First-principles data

Measurements on CuInS2 (I-42d) find a band gap of 1.55 eV (bulk). When roquesite (copper indium sulfide) is calculated with N12, the calculated widest gap near the Fermi level is 0.344 eV and the calculated gap between filled and empty levels is 0.344 eV. When a lead dopant on a strontium site (site 2 of 2) in Sr5Cu2O8 (space group I4/mmm) (1 in every 15 substituted) is calculated with rev-vdW-DF2 (remark: doubtful: it includes the strain energy of another functional's geometry), the substitution energy is 3.85 eV.